compound	space group	case	functional	remark	E_f [eV]
Mn6N	C2/m	neutral H interstitial, 28-atom cell, Mn-rich	SevenNet-l3i5 (machine-learned potential)	-	0.08
trigonal TaNbW2Co12	P3m1	point defect V_{Co} (q = 0) (next to 8 Co, 2 Nb, 1 Ta and 1 W), 48-atom simulation cell, with respect to the elemental phases	DFT (PBEsol)	-	2.14
tetragonal Zn2SiGeP4	I-4	point defect V_{Zn} (q = 0) (site 2 of 2), 40-atom simulation cell, with respect to the elemental phases	DFT (PBEsol)	-	3.09
orthorhombic TaNbFe2B2	Amm2	point defect V_{Ta} (q = 0), 30-atom simulation cell, with respect to the elemental phases	HSE06 hybrid DFT	doubtful: it includes the strain energy of another functional's geometry	4.22
In6N5As	Cm	neutral In vacancy (site 3 of 4), 36-atom cell, from the pure elements	OFR2	doubtful: it includes the strain energy of another functional's geometry	2.13
hexagonal BaPtCu	P-6m2	point defect B_{i} (q = 0), 24-atom simulation cell, with respect to the elemental phases	rMS-RPBEl	doubtful: it includes the strain energy of another functional's geometry	1.25
WTiMo2Te8	P-6m2	neutral W-on-Mo antisite, 48-atom cell, from the pure elements	OFR2	doubtful: it includes the strain energy of another functional's geometry	0.60
hexagonal Ti4GeC2Bi	P-6m2	point defect Ti_{Bi} (q = 0), 32-atom simulation cell, with respect to the elemental phases	SevenNet-0 (machine-learned potential)	-	-0.01
monoclinic Ta2W3S5Se5	Cm	point defect V_{S} (q = 0) (site 2 of 5), 30-atom simulation cell, with respect to the elemental phases	HSE06+D3(BJ)	doubtful: it includes the strain energy of another functional's geometry	4.12
TaFe4Zn	F-43m	neutral Zn vacancy, 24-atom cell, from the pure elements	r²SCAN+rVV10	-	3.13
triclinic V5O12	P1	point defect v_{O} (q = 0) (site 8 of 12), 34-atom simulation cell, O-rich chemical potentials	r2SCAN meta-GGA	-	2.85
trigonal Ta3NbC2N2	P3m1	point defect V_{N} (q = 0) (next to 1 Nb and 3 Ta), 32-atom simulation cell, with respect to the elemental phases	mBEEF	doubtful: it includes the strain energy of another functional's geometry	1.98
trigonal CsNaPbF6	P312	point defect F_{i} (q = 0), 27-atom simulation cell, with respect to the elemental phases	SevenNet-0+D3(BJ) (machine-learned potential)	-	-0.25
trigonal Mg3Cd2ZnS6	P3m1	point defect H_{i} (q = 0), 48-atom simulation cell, with respect to the elemental phases	HSE06 hybrid DFT	doubtful: it includes the strain energy of another functional's geometry	2.52
rhombohedral AgZn5Ga4	R-3m	point defect V_{Ag} (q = 0), 40-atom simulation cell, with respect to the elemental phases	r²SCAN+SOC	doubtful: it includes the strain energy of another functional's geometry	0.90
orthorhombic TaRu6Al5	Cmmm	point defect V_{Ru} (q = 0) (next to 7 Al, 6 Ru and 1 Ta), 36-atom simulation cell, with respect to the elemental phases	r²SCAN+SOC	doubtful: it includes the strain energy of another functional's geometry	2.11